First-principles data

α-cristobalite SiO2(101) with 4.9 single silanols per nm², O atom (in C13H17HfO4; bonded to C and O; one of 2 alike) of the adsorbed product of the step O-Hf(MeCp)2(OMe)* + O3 → O-Hf(MeCp)(OMe)(MeCpO3)* (earlier: Hf(MeCp)2Me(OMe) binds at O-H and loses Me as CH4), coverage 0.61 per nm² | r2SCAN on r2SCAN+rVV10 geometries (remark: the product may have lower forms; less sure, as electrons probably drifted into a level that the hole pulls down) | Bader charge of O (with the core hole, counting its charge): -0.31 e | adsorbate's gain of Bader electrons with the core hole (which overstates the charge transfer): 0.07
monoclinic IGZO (InGaZnO4) in P2/m, Au atom occupying a Ga lattice site (AuGa), host with row-type Ga–Zn order, defect in charge state q = 0 | r²SCAN | Bader charge of O (mean over 4 atoms 2.0 Å from the defect's centre): -1.12 e | Bader charge of O (one atom 2.5 Å from the defect's centre): -1.25 e | Bader charge of Zn (mean over 4 atoms 3.1 Å from the defect's centre): 1.33 e | Bader charge of Ga (one atom 3.2 Å from the defect's centre): 1.93 e | Bader charge of Ga (mean over 2 atoms 3.5 Å from the defect's centre): 1.92 e | Bader charge of O (one atom 3.5 Å from the defect's centre): -1.30 e
monoclinic HZO (HfZrO4) in Pc, Sb atom occupying a Hf lattice site (SbHf), polar orthorhombic phase, alternating Hf/Zr (001) layers, charge state -1 | r²SCAN | Bader charge of O (one atom 3.4 Å from the defect's centre): -1.32 e | Bader charge of Zr (mean over 2 atoms 3.5 Å from the defect's centre): 2.67 e | Bader charge of Zr (mean over 2 atoms 3.6 Å from the defect's centre): 2.67 e | Bader charge of Hf (one atom 3.6 Å from the defect's centre): 2.65 e | Bader charge of Hf (one atom 3.7 Å from the defect's centre): 2.65 e | Bader charge of Zr (one atom 4.0 Å from the defect's centre): 2.66 e
rhombohedral LaAlO3 in R-3c, vacancy of La next to a vacancy of O, charge -1, atom: O with 2 Al at 1.86 Å and 3 La at 2.54 to 2.65 Å, 2.7 Å from the defect | r²SCAN | Bader charge of O (ground state): -1.55 e | change in the Bader charge of O (from the perfect crystal): 0.00 e
OH/H-terminated Si(100)-(2×1) (one of each per dimer, all OH on the same side of the dimer row), O atom (in Cl2MoO2; bonded to Mo, and to Si of the surface) of reacted MoO2Cl2 (inserted into a surface Si-Si bond), surface coverage 0.85 nm⁻² | r2SCAN on r2SCAN+rVV10 geometries (remark: other products may be lower) | Bader charge of O (ground state): -1.30 e
hafnon (hafnium silicate), vacancy–H defect pair (V_Si–H_i), defect charge of -3 | r²SCAN | Bader charge of O (one atom 3.7 Å from the defect's centre): -1.49 e | Bader charge of Hf (one atom 3.8 Å from the defect's centre): 2.67 e
Mo(110) with half a monolayer of O adsorbed at three-fold hollows in a (2×1) pattern, O atom (in C6H15O3Si; bonded to C and Si; one of 2 alike) of reacted Si(OEt)4 (split into C6H15O3Si (on Mo and O) and C2H5O (on Mo)), surface coverage 0.89 nm⁻² | r2SCAN on r2SCAN+rVV10 geometries (remark: other products may be lower) | Bader charge of O (ground state): -1.40 e
c-indium(III) oxide, Si–vacancy defect pair (SiIn–VO), charge state +3, at the In site coordinated by 6 O at 2.13–2.23 Å | r²SCAN | Bader charge of O (mean over 2 atoms 3.5 Å from the defect's centre): -1.26 e | Bader charge of O (one atom 3.8 Å from the defect's centre): -1.28 e | Bader charge of O (one atom 4.1 Å from the defect's centre): -1.27 e | Bader charge of O (one atom 4.2 Å from the defect's centre): -1.27 e | Bader charge of In (one atom 4.4 Å from the defect's centre): 1.94 e
cubic yttria, Sb atom occupying an Y lattice site (SbY), net charge +2, on the yttrium lattice site with 6 Y–O bonds of 2.28 Å | r²SCAN | Bader charge of O (mean over 6 atoms 2.0 Å from the defect's centre): -1.39 e | Bader charge of Y (mean over 6 atoms 3.5 Å from the defect's centre): 2.20 e | Bader charge of Y (mean over 3 atoms 4.0 Å from the defect's centre): 2.20 e
amorphous HfO2 with 6.7 OH per nm², O atom (in C5H9O2; bonded to C, and to Hf of the surface; one of 2 alike) of reacted tBuCOOH (split into C5H9O2 (on Hf) and H (on O)), coverage 0.84 per nm² | r2SCAN on r2SCAN+rVV10 geometries (remark: one small patch, and a learned potential made the glass; other products may be lower) | Bader charge of O (ground state): -1.25 e | Bader charge of O (with the core hole, counting its charge): -0.72 e | adsorbate's gain of Bader electrons with the core hole (which overstates the charge transfer): 0.16 | range of the initial-state O 1s shifts over the like atoms (highest less lowest): 0.07 eV
pristine NiSi(010) in the Pnma setting with b as the smallest lattice parameter, O atom (bonded to H and C, and to Si of the surface) of intact adsorbed iPrOH, surface coverage 0.89 nm⁻² | r2SCAN on r2SCAN+rVV10 geometries (remark: the thin slab distorts; the surface is metastable, as it has a lower form) | Bader charge of O (ground state): -1.34 e | Bader charge of O (with the core hole, counting its charge): -0.86 e | adsorbate's gain of Bader electrons with the core hole (which overstates the charge transfer): 0.44
uncovered, distorted (100) face of TaN in its cubic phase, O atom (bonded to C, and to Ta of the surface; O-C 1.20 Å, O-surface Ta 2.27 Å; one of 2 alike) of intact adsorbed Mo(CO)6, surface coverage 0.65 nm⁻² | r2SCAN on r2SCAN+rVV10 geometries (remark: the thin slab distorts; the surface is metastable, as it has a lower form) | Bader charge of O (ground state): -1.26 e | Bader charge of O (with the core hole, counting its charge): -0.79 e | adsorbate's gain of Bader electrons with the core hole (which overstates the charge transfer): 0.81
orthorhombic Hf0.5Zr0.5O2 film between (001)-oriented tungsten electrodes, with 6.0 extra oxygen atoms per square nanometer, O atom (bonded to 1 W at 1.92 Å and 2 Zr at 2.09 Å; 1.7 Å into the orthorhombic Hf0.5Zr0.5O2 from the electrode's outer plane that the polarization points towards) in a stack | r²SCAN (remark: one small model of the interface; the stack has a lower, rebuilt form) | Bader charge of O (ground state): -1.25 e | gain of electrons on the atom with a core hole (in the bands within about 1 eV of the Fermi level): -0.02
a-Al2O3 (7.2 OH/nm²), surface O atom (bonded to H and Al, and to Al of the adsorbate; 0.2 Å below the adsorbate-free surface's top heavy atom) beside intact adsorbed AlHMe2, surface coverage 0.90 nm⁻² | r2SCAN on r2SCAN+rVV10 geometries (remark: one small patch, and a learned potential made the glass; the surface is metastable, as it has a lower form; a bond of the surface opens) | Bader charge of O (ground state): -1.57 e | Bader charge of O (with the core hole, counting its charge): -0.92 e
clean rutile SnO2(110), O atom (in ClMoO2; bonded to Mo, and to Sn of the surface) of the adsorbed product of the step MoO2Cl2 → MoO2Cl* + Cl*, surface coverage 0.78 nm⁻² | r2SCAN on r2SCAN+rVV10 geometries (remark: the product may have lower forms; less sure, as electrons probably drifted into a level that the hole pulls down) | Bader charge of O (with the core hole, counting its charge): -0.65 e | adsorbate's gain of Bader electrons with the core hole (which overstates the charge transfer): 0.45
anatase titanium dioxide, F–Y defect pair (FO–YTi), defect charge of 0 | r²SCAN | Bader charge of O (mean over 2 atoms 3.8 Å from the defect's centre): -1.17 e | Bader charge of O (one atom 4.0 Å from the defect's centre): -1.14 e | Bader charge of Ti (one atom 4.1 Å from the defect's centre): 2.32 e | Bader charge of O (mean over 2 atoms 5.0 Å from the defect's centre): -1.16 e